First-principles data

| formula | symmetry | system | method | remark | result |
|---|---|---|---|---|---|
| Cd2HgS2Se | Cm | - | Stillinger-Weber (force field) | without LO-TO splitting | highest Γ-point phonon frequency 365 cm^-1 |
| baddeleyite-type hafnium(IV) oxide | - | ε_biax = +2.4% in the (001) plane, all other strains zero | MACE-MPA-0 (machine-learned potential) | - | total energy per atom referenced to zero strain 20.34 meV per atom; average of the two in-plane principal stresses (tension taken as positive) 10.83 GPa |
| indium(II) selenide | I4/mcm, tetragonal | uniaxial [001] strain of -2% | PBEsol | - | cell volume per atom 26.2 Å³ per atom |
| Cd2SSe | P4/mmm, tetragonal | input geometry: Pmm2, No. 25 | revPBE | doubtful: it includes the strain energy of another functional's geometry | ΔE relative to P4/mmm -0.18 meV per atom |